Relaxed structures from a DFT study of a Si dangling bond (backed by two Si and one O) near the interface of SiO2 on Si(001) (model 3)

They can include metastable forms and reference structures, such as a clean host or a free molecule. Learned potentials proposed many of the starting structures, and made any amorphous part.

A reaction's end (FH7O69Si133), relaxed in r2SCAN:
210
Lattice="10.8886 0 0 0 10.8886 0 0.5359 0.1607 30.0152" pbc="T T T"
O 2.795 8.184 0.128
O 8.288 2.682 0.245
Si 1.648 7.079 0.585
Si 3.926 9.286 0.614
Si 4.46 4.109 0.664
Si 9.136 9.081 0.733
Si 1.289 1.152 0.785
Si 7.222 1.541 0.771
Si 9.395 3.785 0.765
Si 7.457 7.354 0.769
Si 2.87 5.433 1.857
Si 5.586 8.202 1.933
Si 8.322 5.5 1.981
Si 0.091 8.188 1.96
Si 2.852 10.847 2.029
Si 0.069 2.657 2.1
Si 5.699 2.757 2.092
Si 8.303 10.831 2.078
Si 4.229 1.379 3.345
Si 1.514 4.098 3.302
Si 4.237 6.776 3.284
Si 6.995 4.159 3.427
Si 9.718 6.78 3.378
Si 1.447 9.522 3.378
Si 6.847 9.563 3.402
Si 9.655 1.287 3.463
Si 2.853 2.738 4.695
Si 0.177 5.426 4.731
Si 5.568 5.473 4.737
Si 2.864 8.141 4.667
Si 8.282 8.163 4.688
Si 5.543 0.034 4.771
Si 8.322 2.732 4.756
Si 0.142 10.859 4.799
Si 1.505 1.373 6.092
Si 6.934 1.388 6.106
Si 4.214 4.093 6.078
Si 9.699 4.073 6.103
Si 1.528 6.801 6.079
Si 6.941 6.823 6.093
Si 4.184 9.519 6.077
Si 9.633 9.502 6.101
Si 8.311 5.44 7.431
Si 0.136 8.148 7.431
Si 5.567 8.184 7.447
Si 2.845 10.887 7.446
Si 0.149 2.713 7.473
Si 5.576 2.746 7.45
Si 2.869 5.448 7.46
Si 8.293 10.894 7.456
Si 4.209 1.375 8.785
Si 9.658 1.358 8.834
Si 1.513 4.076 8.818
Si 6.952 4.094 8.813
Si 4.226 6.817 8.829
Si 9.676 6.787 8.795
Si 1.477 9.523 8.802
Si 6.917 9.549 8.816
Si 8.294 8.151 10.124
Si 2.881 2.725 10.177
Si 8.294 2.731 10.195
Si 11.031 5.425 10.16
Si 5.603 5.453 10.179
Si 2.844 8.184 10.178
Si 5.55 10.932 10.16
Si 11.022 10.874 10.182
Si 1.522 1.352 11.523
Si 4.251 4.089 11.544
Si 1.504 6.772 11.522
Si 6.968 6.814 11.538
Si 9.628 9.494 11.497
Si 4.193 9.587 11.527
Si 6.881 1.399 11.55
Si 9.681 4.088 11.55
Si 10.962 8.086 12.836
Si 5.584 8.222 12.819
Si 8.218 10.844 12.812
Si 11.064 2.709 12.866
Si 2.911 5.451 12.897
Si 8.326 5.453 12.927
Si 5.569 2.775 12.993
Si 2.854 10.924 12.955
Si 9.601 1.313 14.073
Si 1.433 9.434 14.134
Si 1.567 4.056 14.236
Si 4.284 6.892 14.21
Si 9.666 6.792 14.339
Si 6.891 9.526 14.259
Si 4.206 1.412 14.387
Si 6.974 4.16 14.353
Si 10.886 10.751 15.392
Si 8.384 2.676 15.54
Si 2.818 8.176 15.526
Si 11.106 5.391 15.6
Si 8.265 8.197 15.649
Si 5.766 5.761 15.659
Si 5.587 10.905 15.68
Si 3.05 2.974 15.768
O 1.07 0.884 16.101
Si 10.116 3.646 16.794
Si 7.27 1.152 16.933
Si 4.22 4.63 16.877
Si 1.795 6.565 16.898
Si 4.003 9.639 16.891
Si 9.407 9.76 16.915
Si 0.825 2.004 17.247
O 2.341 2.603 17.26
Si 6.907 7.141 17.258
O 3.016 5.61 17.436
O 8.35 10.909 17.447
H 3.092 10.574 17.61
O 6.751 1.997 18.231
O 5.012 4.009 18.158
H 9.715 4.021 18.162
O 1.079 7.215 18.208
O 9.995 9 18.247
Si 5.37 8.546 18.391
O 11.192 1.205 18.555
Si 6.314 3.407 18.892
O 7.557 4.458 18.903
O 9.561 6.436 18.939
Si 10.619 7.675 18.958
Si 7.983 6.027 19.118
O 5.985 9.821 19.252
O 4.744 7.525 19.526
Si 10.92 1.219 20.145
O 5.858 3.122 20.399
O 9.332 1.16 20.517
O 11.04 8.105 20.459
O 0.675 2.584 20.688
O 7.71 6.338 20.703
Si 5.654 10.394 20.74
O 0.703 10.753 20.749
O 4.676 0.789 20.785
O 3.268 2.96 21.019
Si 4.546 7.66 21.135
Si 4.73 2.343 21.247
O 1.587 4.947 21.424
Si 10.939 9.417 21.402
O 7.043 10.872 21.39
O 3.023 7.253 21.494
O 4.915 9.19 21.548
Si 8.601 0.232 21.643
Si 1.791 3.328 21.58
O 9.359 9.691 21.658
O 5.501 6.658 21.959
Si 7.008 6.118 22.153
Si 2.326 6.06 22.337
O 7.011 4.562 22.624
O 5.224 2.535 22.781
O 0.798 9.149 22.799
O 8.759 0.942 23.078
O 1.543 2.794 23.081
O 3.477 5.24 23.129
O 7.697 7.001 23.324
O 1.343 6.678 23.454
Si 6.231 3.514 23.598
H 2.03 3.175 23.819
Si 0.659 8.047 23.971
O 10.009 7.734 24.254
O 7.233 2.574 24.446
Si 8.088 1.202 24.517
O 5.38 4.391 24.662
Si 3.936 5.102 24.662
Si 8.557 7.227 24.676
O 7.154 10.812 24.924
O 2.807 4.126 25.31
O 1.338 8.604 25.309
O 4.016 6.55 25.361
O 8.658 5.807 25.465
O 9.303 1.412 25.565
O 7.936 8.375 25.649
O 5.415 8.814 25.718
Si 6.856 9.554 25.915
H 2.813 10.59 25.853
O 0.774 2.639 26.155
Si 4.522 7.653 26.437
Si 2.129 9.436 26.445
Si 2.004 3.589 26.605
Si 10.158 2.24 26.651
O 9.386 3.645 26.94
Si 8.95 5.217 26.946
O 3.233 8.403 27.073
O 5.265 4.157 27.428
O 1.477 4.875 27.407
O 6.892 10.175 27.42
O 3.052 2.713 27.48
O 10.121 6.141 27.614
O 5.386 6.836 27.551
O 1.085 9.98 27.562
O 5.313 1.428 27.695
O 7.588 5.346 27.8
O 10.349 1.216 27.911
Si 4.567 2.823 28.041
Si 6.015 5.443 28.101
Si 6.104 0.231 28.475
Si 11.386 5.582 28.483
Si 10.992 10.763 28.579
O 9.883 9.729 29.166
O 1.319 6.73 29.282
O 5.051 10.195 29.293
H 7.711 7.269 29.351
O 7.151 0.94 29.474
O 10.681 4.501 29.456
H 2.535 2.051 29.727
O 4.557 3.039 29.65
O 5.79 5.349 29.71
H 2.316 3.342 29.766
F 2.308 4.302 29.807
O 0.906 0.289 29.924

A reaction's end (FH7O69Si133), relaxed in r2SCAN:
210
Lattice="10.8886 0 0 0 10.8886 0 0.5359 0.1607 30.0152" pbc="T T T"
O 2.848 8.207 0.145
O 8.336 2.725 0.255
Si 4.425 4.1 0.598
Si 1.687 7.115 0.59
Si 3.984 9.31 0.632
Si 1.191 1.258 0.721
Si 7.276 1.574 0.782
Si 9.427 3.812 0.846
Si 7.443 7.379 0.799
Si 9.127 9.092 0.77
Si 2.834 5.404 1.822
Si 2.846 0.06 1.915
Si 5.685 2.778 2.05
Si 8.315 5.529 2
Si 0.104 8.207 1.959
Si 5.581 8.205 1.984
Si 8.303 10.849 2.116
Si 10.907 2.632 2.195
Si 4.227 1.397 3.315
Si 1.499 4.092 3.312
Si 4.214 6.753 3.271
Si 1.466 9.59 3.319
Si 6.976 4.167 3.415
Si 9.726 6.802 3.384
Si 6.844 9.575 3.432
Si 9.62 1.273 3.543
Si 2.849 8.166 4.627
Si 2.861 2.745 4.69
Si 0.171 5.436 4.737
Si 5.554 5.472 4.737
Si 8.29 8.176 4.702
Si 5.524 0.053 4.769
Si 8.284 2.745 4.779
Si 0.157 10.854 4.814
Si 1.51 1.383 6.093
Si 6.907 1.398 6.123
Si 4.208 4.097 6.086
Si 9.686 4.083 6.105
Si 1.521 6.826 6.066
Si 6.934 6.829 6.087
Si 4.173 9.522 6.064
Si 9.64 9.505 6.116
Si 8.301 5.448 7.435
Si 0.133 8.15 7.444
Si 5.561 8.192 7.439
Si 2.84 10.889 7.446
Si 0.143 2.72 7.469
Si 5.559 2.753 7.47
Si 2.861 5.467 7.451
Si 8.287 10.904 7.456
Si 4.198 1.375 8.795
Si 9.653 1.366 8.835
Si 1.506 4.088 8.812
Si 6.945 4.1 8.82
Si 4.222 6.826 8.827
Si 9.668 6.79 8.802
Si 1.473 9.529 8.807
Si 6.912 9.554 8.813
Si 8.286 8.156 10.127
Si 2.869 2.732 10.177
Si 8.29 2.736 10.199
Si 11.024 5.427 10.164
Si 5.595 5.461 10.181
Si 2.841 8.189 10.18
Si 5.546 10.934 10.163
Si 11.015 10.88 10.185
Si 1.513 1.359 11.526
Si 4.245 4.092 11.544
Si 1.501 6.775 11.523
Si 6.961 6.818 11.542
Si 9.622 9.498 11.5
Si 4.19 9.59 11.532
Si 6.877 1.401 11.552
Si 9.676 4.091 11.556
Si 10.958 8.088 12.836
Si 5.578 8.224 12.826
Si 8.212 10.845 12.817
Si 11.056 2.71 12.874
Si 2.906 5.454 12.9
Si 8.321 5.456 12.93
Si 5.564 2.777 12.993
Si 2.848 10.928 12.956
Si 9.593 1.313 14.081
Si 1.428 9.435 14.135
Si 1.562 4.058 14.24
Si 4.278 6.893 14.216
Si 9.665 6.793 14.341
Si 6.888 9.526 14.265
Si 4.202 1.415 14.388
Si 6.968 4.16 14.355
Si 10.883 10.75 15.395
Si 8.377 2.678 15.548
Si 2.811 8.177 15.532
Si 11.101 5.392 15.606
Si 5.762 5.759 15.661
Si 8.267 8.197 15.652
Si 5.582 10.906 15.682
Si 3.048 2.976 15.769
O 1.07 0.888 16.091
Si 10.113 3.643 16.8
Si 7.263 1.15 16.939
Si 4.215 4.632 16.881
Si 1.787 6.567 16.908
Si 4.003 9.636 16.894
Si 9.406 9.76 16.923
Si 0.826 2 17.245
O 2.34 2.602 17.261
Si 6.916 7.127 17.259
O 3.011 5.612 17.441
O 8.347 10.909 17.449
H 3.098 10.566 17.626
O 6.739 1.988 18.24
O 5.006 4.006 18.159
H 9.717 4.019 18.169
O 1.07 7.212 18.22
O 9.987 8.997 18.256
Si 5.383 8.535 18.378
O 11.2 1.185 18.547
Si 6.302 3.4 18.898
O 7.552 4.445 18.907
O 9.554 6.434 18.961
Si 10.611 7.674 18.972
Si 7.979 6.011 19.138
O 6.008 9.805 19.239
O 4.763 7.511 19.513
Si 10.92 1.206 20.136
O 5.839 3.122 20.405
O 9.33 1.145 20.495
O 11.029 8.108 20.474
O 4.681 0.772 20.745
O 0.667 2.575 20.675
O 7.71 6.292 20.73
Si 5.665 10.383 20.721
O 0.706 10.75 20.756
O 3.254 2.919 21.033
Si 4.553 7.656 21.119
Si 4.723 2.314 21.243
O 1.605 4.943 21.358
Si 10.942 9.42 21.419
O 7.046 10.864 21.382
O 3.023 7.261 21.459
O 4.923 9.184 21.532
Si 8.601 0.241 21.64
Si 1.779 3.327 21.565
O 9.367 9.705 21.692
O 5.497 6.656 21.957
Si 6.986 6.08 22.172
Si 2.327 6.056 22.283
O 6.953 4.527 22.651
O 5.219 2.468 22.779
O 0.81 9.147 22.813
O 8.746 0.993 23.055
O 1.497 2.847 23.079
O 3.477 5.247 23.087
O 1.322 6.649 23.391
O 7.673 6.933 23.364
Si 6.184 3.467 23.62
H 1.916 3.297 23.82
Si 0.653 8.006 23.947
O 9.996 7.704 24.198
Si 8.11 1.214 24.516
O 7.201 2.554 24.482
Si 3.901 5.135 24.633
O 5.287 4.316 24.67
Si 8.572 7.179 24.685
O 7.23 10.787 24.926
O 2.676 4.297 25.299
O 4.082 6.593 25.295
O 1.325 8.485 25.318
O 9.352 1.45 25.526
O 8.732 5.777 25.499
O 7.965 8.328 25.661
O 5.455 8.85 25.754
H 2.7 10.538 25.819
Si 6.922 9.541 25.926
O 0.805 2.67 26.216
Si 4.56 7.66 26.421
Si 2.086 9.362 26.442
Si 2.086 3.572 26.622
Si 10.188 2.226 26.665
O 9.387 3.603 27.01
Si 9.023 5.19 26.982
O 3.251 8.383 27.057
O 3.277 2.649 27.192
O 5.452 4.125 27.41
O 7.021 10.157 27.428
O 5.422 6.815 27.517
O 10.279 6.026 27.611
O 1.008 9.853 27.559
O 5.467 1.412 27.726
O 1.706 4.73 27.674
O 10.356 1.157 27.884
O 7.688 5.427 27.862
Si 4.681 2.806 27.969
H 2.999 0.589 28.119
Si 6.094 5.453 28.099
Si 6.243 0.205 28.493
H 3.214 10.905 28.532
Si 0.622 5.537 28.554
Si 10.982 10.713 28.579
O 9.854 9.724 29.201
O 1.414 6.755 29.265
O 5.233 10.134 29.327
H 7.691 7.321 29.379
O 7.288 0.924 29.484
F 2.069 2.486 29.592
O 4.492 3.083 29.558
O 10.867 4.541 29.639
O 5.794 5.36 29.699
O 0.917 0.272 29.91

A reaction's end (FH7O69Si133), relaxed in HSE06:
210
Lattice="10.8886 0 0 0 10.8886 0 0.5359 0.1607 30.0152" pbc="T T T"
O 2.859 8.203 0.171
O 8.344 2.734 0.294
Si 4.419 4.167 0.644
Si 1.693 7.126 0.623
Si 1.271 1.231 0.683
Si 3.978 9.32 0.658
Si 7.284 1.582 0.804
Si 7.464 7.381 0.84
Si 9.132 9.112 0.801
Si 9.457 3.797 0.881
Si 2.843 5.442 1.881
Si 2.832 0.029 1.969
Si 8.34 5.524 2.024
Si 0.107 8.217 1.982
Si 5.589 8.212 2
Si 5.679 2.786 2.052
Si 8.308 10.862 2.145
Si 0.078 2.601 2.171
Si 4.229 1.395 3.325
Si 1.509 4.085 3.326
Si 4.235 6.772 3.309
Si 6.986 4.163 3.422
Si 9.739 6.803 3.404
Si 1.471 9.571 3.364
Si 6.851 9.577 3.448
Si 9.656 1.28 3.542
Si 2.871 2.744 4.703
Si 0.182 5.431 4.747
Si 2.86 8.162 4.662
Si 8.297 8.177 4.713
Si 5.531 0.057 4.778
Si 8.304 2.743 4.775
Si 5.571 5.469 4.751
Si 0.163 10.852 4.833
Si 1.519 1.383 6.104
Si 6.924 1.398 6.122
Si 4.22 4.096 6.095
Si 9.692 4.083 6.109
Si 1.531 6.815 6.082
Si 6.945 6.829 6.098
Si 4.182 9.529 6.079
Si 9.645 9.503 6.128
Si 8.311 5.447 7.439
Si 0.14 8.146 7.447
Si 5.569 8.192 7.444
Si 0.148 2.72 7.472
Si 5.574 2.751 7.468
Si 2.873 5.46 7.46
Si 2.847 10.891 7.455
Si 8.293 10.903 7.46
Si 4.21 1.377 8.794
Si 9.659 1.365 8.834
Si 1.513 4.085 8.814
Si 6.954 4.099 8.819
Si 4.229 6.825 8.829
Si 9.676 6.788 8.803
Si 1.48 9.527 8.807
Si 6.919 9.553 8.815
Si 8.293 8.154 10.121
Si 2.878 2.73 10.171
Si 8.296 2.733 10.195
Si 11.032 5.427 10.161
Si 5.603 5.459 10.176
Si 2.845 8.187 10.178
Si 5.553 10.932 10.16
Si 11.021 10.877 10.179
Si 1.522 1.355 11.514
Si 6.882 1.399 11.547
Si 4.251 4.092 11.534
Si 9.681 4.09 11.545
Si 1.505 6.774 11.52
Si 6.966 6.817 11.532
Si 9.628 9.496 11.491
Si 4.194 9.589 11.523
Si 10.961 8.089 12.829
Si 5.58 8.221 12.811
Si 8.218 10.839 12.805
Si 11.063 2.708 12.854
Si 2.913 5.451 12.888
Si 8.324 5.455 12.915
Si 2.853 10.925 12.944
Si 5.565 2.776 12.981
Si 9.604 1.311 14.057
Si 1.434 9.437 14.124
Si 1.565 4.054 14.218
Si 4.282 6.891 14.201
Si 6.888 9.521 14.248
Si 6.97 4.161 14.335
Si 9.661 6.792 14.325
Si 4.203 1.412 14.373
Si 10.879 10.748 15.377
Si 8.383 2.675 15.511
Si 2.817 8.175 15.515
Si 11.104 5.389 15.574
Si 5.763 5.755 15.646
Si 8.25 8.184 15.64
Si 5.586 10.904 15.659
Si 3.04 2.971 15.751
O 1.053 0.872 16.105
Si 10.11 3.646 16.763
Si 7.269 1.154 16.904
Si 4.211 4.627 16.858
Si 1.786 6.561 16.881
Si 4.011 9.635 16.874
Si 9.394 9.751 16.891
Si 0.817 2.005 17.236
O 2.331 2.6 17.236
Si 6.905 7.119 17.257
O 3.007 5.607 17.41
O 8.345 10.909 17.412
H 3.104 10.566 17.598
O 5.012 4.012 18.133
H 9.691 4.04 18.12
O 6.749 2.005 18.194
O 1.056 7.2 18.187
O 9.985 8.987 18.216
Si 5.368 8.528 18.373
O 11.195 1.224 18.556
Si 6.3 3.399 18.876
O 7.542 4.449 18.92
Si 10.607 7.675 18.944
O 9.546 6.44 18.956
Si 7.976 6.013 19.139
O 5.994 9.789 19.24
O 4.729 7.516 19.505
Si 10.914 1.213 20.14
O 5.822 3.09 20.371
O 11.038 8.124 20.436
O 9.326 1.142 20.498
O 0.651 2.573 20.708
O 7.717 6.306 20.731
Si 5.663 10.36 20.724
O 0.705 10.755 20.746
O 4.678 0.746 20.76
O 3.246 2.889 21.028
Si 4.54 7.643 21.112
Si 4.718 2.293 21.229
O 1.622 4.924 21.363
Si 10.945 9.42 21.398
O 7.048 10.84 21.373
O 3.016 7.25 21.472
O 4.926 9.162 21.536
Si 8.6 0.226 21.631
Si 1.784 3.311 21.574
O 9.371 9.696 21.668
O 5.488 6.632 21.929
Si 6.981 6.08 22.163
Si 2.309 6.051 22.292
O 6.955 4.522 22.622
O 5.217 2.475 22.759
O 0.803 9.138 22.795
O 8.742 0.964 23.052
O 1.521 2.838 23.092
O 3.448 5.264 23.128
O 1.26 6.635 23.359
O 7.631 6.919 23.385
Si 6.187 3.47 23.592
H 1.968 3.276 23.82
Si 0.614 7.998 23.925
O 9.946 7.738 24.154
O 7.204 2.557 24.449
Si 8.106 1.216 24.504
O 5.302 4.319 24.649
Si 3.919 5.138 24.653
Si 8.545 7.205 24.687
O 7.213 10.809 24.935
O 2.727 4.266 25.341
O 4.101 6.584 25.327
O 1.278 8.424 25.31
O 9.346 1.473 25.508
O 8.752 5.824 25.524
O 7.931 8.356 25.658
H 2.564 10.506 25.709
O 5.428 8.872 25.76
Si 6.889 9.569 25.934
O 0.798 2.679 26.232
Si 4.532 7.69 26.432
Si 2.012 9.351 26.421
Si 2.064 3.587 26.639
Si 10.168 2.234 26.663
O 9.377 3.619 26.999
Si 9.008 5.205 26.998
O 3.203 8.396 27.026
O 3.226 2.63 27.283
O 5.369 4.2 27.426
O 6.959 10.209 27.426
O 0.888 9.803 27.506
H 3.019 1.082 27.641
O 5.398 6.872 27.55
O 1.692 4.741 27.684
O 10.253 6.016 27.677
O 5.472 1.506 27.82
O 7.649 5.43 27.842
O 10.338 1.158 27.866
Si 4.663 2.88 28.035
F 3.053 0.244 28.076
Si 6.066 5.508 28.117
Si 6.227 0.244 28.534
Si 0.615 5.534 28.593
Si 10.96 10.708 28.569
O 9.836 9.741 29.233
O 1.418 6.734 29.312
H 7.726 7.311 29.419
O 5.245 10.179 29.388
O 7.311 0.935 29.5
O 4.385 3.205 29.591
H 2.348 2.331 29.713
O 10.909 4.497 29.663
O 5.8 5.394 29.718
O 0.906 0.297 29.872

A reaction's end (FH7O69Si133), relaxed in HSE06:
210
Lattice="10.8886 0 0 0 10.8886 0 0.5359 0.1607 30.0152" pbc="T T T"
O 2.864 8.239 0.168
O 8.311 2.808 0.286
Si 4.494 4.115 0.602
Si 1.714 7.132 0.574
Si 3.981 9.356 0.64
Si 1.231 1.251 0.795
Si 7.279 1.615 0.789
Si 7.474 7.393 0.844
Si 9.179 9.101 0.801
Si 9.384 3.898 0.928
Si 2.857 5.409 1.8
Si 2.835 0.028 1.996
Si 0.128 8.185 1.988
Si 5.591 8.238 1.975
Si 5.697 2.789 2.093
Si 8.272 5.555 2.115
Si 8.32 10.876 2.105
Si 10.89 2.65 2.197
Si 4.226 1.405 3.343
Si 1.507 4.103 3.301
Si 4.22 6.77 3.26
Si 9.736 6.814 3.431
Si 1.461 9.564 3.372
Si 6.858 9.598 3.424
Si 6.949 4.172 3.49
Si 9.614 1.294 3.555
Si 2.855 2.76 4.698
Si 0.187 5.434 4.75
Si 2.858 8.153 4.651
Si 8.291 8.2 4.714
Si 5.533 0.06 4.777
Si 8.283 2.75 4.811
Si 5.525 5.495 4.764
Si 0.145 10.864 4.825
Si 1.507 1.391 6.096
Si 6.904 1.4 6.142
Si 4.19 4.11 6.104
Si 9.695 4.088 6.116
Si 1.526 6.821 6.084
Si 6.932 6.844 6.092
Si 4.181 9.525 6.068
Si 9.633 9.521 6.132
Si 8.3 5.456 7.431
Si 5.561 8.198 7.447
Si 11.019 8.155 7.442
Si 2.84 10.893 7.44
Si 0.142 2.722 7.477
Si 5.551 2.762 7.471
Si 2.852 5.468 7.474
Si 8.282 10.911 7.473
Si 4.193 1.38 8.791
Si 9.65 1.371 8.839
Si 1.499 4.088 8.822
Si 6.944 4.106 8.813
Si 4.22 6.83 8.831
Si 9.664 6.796 8.798
Si 1.472 9.534 8.8
Si 6.907 9.558 8.82
Si 8.281 8.157 10.121
Si 2.864 2.731 10.173
Si 8.282 2.74 10.193
Si 11.015 5.432 10.16
Si 5.593 5.462 10.175
Si 2.835 8.193 10.174
Si 5.539 10.939 10.158
Si 11.012 10.88 10.177
Si 1.508 1.356 11.515
Si 6.872 1.403 11.545
Si 4.242 4.091 11.531
Si 9.666 4.095 11.544
Si 1.494 6.779 11.513
Si 6.956 6.819 11.531
Si 9.617 9.499 11.489
Si 4.181 9.594 11.52
Si 11.046 2.709 12.85
Si 10.949 8.091 12.823
Si 5.568 8.225 12.805
Si 8.206 10.842 12.803
Si 2.901 5.453 12.878
Si 8.311 5.456 12.915
Si 2.84 10.926 12.942
Si 5.555 2.775 12.979
Si 9.59 1.314 14.059
Si 1.419 9.438 14.119
Si 1.552 4.056 14.206
Si 4.271 6.893 14.192
Si 6.875 9.522 14.245
Si 6.958 4.16 14.333
Si 9.65 6.793 14.32
Si 4.194 1.408 14.37
Si 10.869 10.749 15.377
Si 8.365 2.673 15.515
Si 2.801 8.171 15.504
Si 11.092 5.387 15.564
Si 5.754 5.759 15.635
Si 8.24 8.184 15.632
Si 3.031 2.975 15.733
Si 5.569 10.896 15.663
O 1.046 0.868 16.106
Si 10.1 3.645 16.756
Si 4.201 4.629 16.84
Si 7.253 1.147 16.908
Si 1.774 6.556 16.869
Si 3.994 9.617 16.873
Si 9.382 9.748 16.886
Si 0.814 2.011 17.227
O 2.326 2.608 17.22
Si 6.9 7.112 17.248
O 2.998 5.607 17.398
O 8.334 10.905 17.411
H 3.09 10.546 17.604
O 5.002 4.003 18.108
H 9.694 4.04 18.116
O 6.729 1.991 18.202
O 1.044 7.193 18.174
O 9.972 8.98 18.209
Si 5.359 8.508 18.366
O 11.206 1.247 18.559
Si 6.284 3.396 18.865
O 7.534 4.437 18.895
O 9.535 6.432 18.949
Si 10.596 7.666 18.934
Si 7.966 5.999 19.131
O 5.966 9.79 19.212
O 4.763 7.49 19.518
Si 10.905 1.219 20.138
O 5.794 3.117 20.361
O 11.033 8.114 20.423
O 9.311 1.136 20.463
O 4.657 0.764 20.717
O 0.632 2.569 20.74
O 7.704 6.27 20.724
Si 5.633 10.371 20.69
O 0.687 10.751 20.73
O 3.224 2.901 21.047
Si 4.556 7.644 21.123
Si 4.699 2.303 21.217
O 7.025 10.839 21.329
O 1.588 4.924 21.425
Si 10.925 9.415 21.376
O 3.041 7.214 21.471
O 4.889 9.184 21.511
Si 8.577 0.215 21.587
Si 1.762 3.308 21.611
O 9.346 9.683 21.628
O 5.525 6.689 21.983
Si 7.004 6.084 22.18
Si 2.332 6.042 22.325
O 5.223 2.45 22.739
O 6.928 4.535 22.66
O 0.78 9.147 22.774
O 8.714 0.949 23.004
O 1.511 2.814 23.125
O 3.459 5.222 23.145
O 1.345 6.681 23.418
O 7.744 6.921 23.354
Si 6.171 3.444 23.599
H 1.905 3.278 23.866
Si 0.68 8.048 23.949
O 10.041 7.724 24.269
O 7.197 2.528 24.438
Si 8.128 1.208 24.473
O 5.261 4.235 24.675
Si 3.915 5.111 24.679
Si 8.61 7.175 24.698
O 7.291 10.789 24.972
O 4.184 6.573 25.29
O 1.403 8.595 25.264
O 9.414 1.513 25.392
O 2.686 4.351 25.424
O 8.755 5.761 25.493
O 7.985 8.315 25.675
O 5.499 8.856 25.749
H 2.859 10.563 25.889
Si 6.961 9.54 25.954
O 0.854 2.638 26.244
Si 4.633 7.648 26.411
Si 2.194 9.377 26.435
Si 10.219 2.187 26.604
Si 2.095 3.566 26.71
O 9.431 3.567 26.993
Si 9.061 5.156 26.965
O 3.307 8.339 27.031
O 3.284 2.653 27.291
O 5.462 4.153 27.395
O 5.503 6.826 27.514
O 7.017 10.139 27.469
O 10.315 6.01 27.568
O 1.15 9.843 27.582
O 10.299 0.979 27.704
O 5.499 1.419 27.668
O 1.644 4.637 27.827
O 7.735 5.386 27.858
Si 4.738 2.814 27.967
Si 6.144 5.453 28.098
Si 6.24 0.234 28.496
Si 11.055 10.692 28.534
Si 0.611 5.609 28.601
H 0.525 2.882 29.01
H 10.757 2.555 29.054
O 1.484 6.829 29.205
O 9.982 9.701 29.238
O 5.168 10.241 29.337
H 7.771 7.276 29.427
O 7.276 0.969 29.491
O 4.695 3.063 29.563
O 5.845 5.383 29.698
O 1.015 0.403 29.783
O 10.769 4.893 29.836
F 2.391 2.543 29.876
